Computed values

Zr3CoSi3 (space group C2/m), Hf substituting for Zr (7-fold site), 1 in 18 by PBEsol → density of states N(E) averaged over approximately EF ± 0.4 eV 0.546 states/eV per atom
C₅SiTa₅Ti (space group #8), neutral carbon interstitial (Cᵢ), 36 atoms/cell by HSE06 → density of states N(E) averaged over approximately EF ± 0.4 eV 0.271 states/eV per atom
AgIrRu₆ (space group #123), platinum-on-silver substitution (PtAg), substituted fraction x = 1/4 by r2SCAN → density of states N(E) averaged over approximately EF ± 0.4 eV 1.092 states/eV per atom
Pb₂Ru (space group #140) by LDA → density of states N(E) averaged over approximately EF ± 0.4 eV 0.901 states/eV per atom